Task: estimate the PW91 result for ordered PdSi0.5Ge0.5 (P2_1) (remark: doubtful: it includes the strain energy of another functional's geometry).
Answer: ΔH_mix relative to PdSi (P213) and PdGe (P213) -2.156 meV per atom